First-principles data

DFT (PBEsol) predicts that BaSr3S4 (P4/mmm) has a volume of 28.0 Å³ per atom.
r²SCAN+D3(BJ)-ATM gives the (11-20) ilmenite-type ZnSiO$_3$ surface (R-3) (4.8 Å thin film) (remark: doubtful: it includes the strain energy of another functional's geometry) a surface energy of 1.46 J/m².